Ba4PBiO (I4mm, tetragonal) by HSE -> lattice constant a 5.166 Å, lattice constant c 18.35 Å, density 5.461 g/cm³, mean distance to the nearest neighbour 2.895 Å, shortest distance from Ba to its first shell of neighbours 2.520 Å, longest distance from Ba to its first shell of neighbours 3.209 Å